Simulation summary

| Crystal | Symmetry | Functional | Total magnetic moment [μB per formula unit] |
|---|---|---|---|
| Sr2Pb2Cu3CmO8 | P2/m, #10 | r²SCAN | 0.00 |